Calculated properties

W on Mo's site in a stack of monoclinic HfO2(010) between Mo(110) electrodes with 5.6 more O per nm², in the electrode's outer plane at interface 1, at a site bonded to 9 Mo + 2 O, 9.4×10¹³ per cm² | LAK (remark: one site in one model; not checked against measurements) | formation energy at the electrode's Fermi level (against bcc W and bcc Mo) 0.42 eV
substitutional Y at the Al site in amorphous Al<sub>2</sub>O<sub>3</sub> between two Ru(0001) electrodes, 2.4 Å from the outermost electrode layer at interface 1, site with 3 O + 2 Ru nearest neighbours, areal density 10.5×10¹³ cm⁻² | LAK (remark: one site in one model; far spins add noise; not checked against measurements) | formation energy at the electrode's Fermi level (against hcp Y and fcc Al) -0.04 eV
interstitial C in a heterostructure of monoclinic HfO<sub>2</sub>(010) between TiN(001) electrodes carrying 7.5 extra O per square nanometre, distance to the outermost electrode plane 0.7 Å, interface 1, sheet density 9.4×10¹³ cm⁻² | DFT-PBEsol (remark: one site in one model; not checked against measurements) | formation energy at the electrode's Fermi level (against graphite) 1.26 eV
F-for-O substitution in the TaN(001)/a-SiO<sub>2</sub>/TaN(001) stack (excess O: 4.0 nm⁻²), interface #1, 9.2 Å from the electrode's outermost atomic layer, in amorphous SiO<sub>2</sub>, CN = 2 (Si), 8.0×10¹³/cm² | hybrid DFT (HSE06) (remark: one site in one model; a lone defect's would differ; not checked against measurements) | formation energy at the electrode's Fermi level (against F2 molecules and O2 molecules) 1.90 eV
Al on Zr's site in a stack of amorphous ZrO<sub>2</sub> between TiN(001) electrodes with 5.2 more O per nm², 2.5 Å from the outermost electrode layer at interface 1, site with 1 N + 6 O nearest neighbours, areal density 8.6×10¹³ cm⁻² | hybrid DFT (HSE06) (remark: one site in one model; includes a wider rearrangement of the stack; a hybrid's energy for a metal is a doubtful reference; not checked against measurements) | formation energy at the electrode's Fermi level (against fcc Al and hcp Zr) 2.24 eV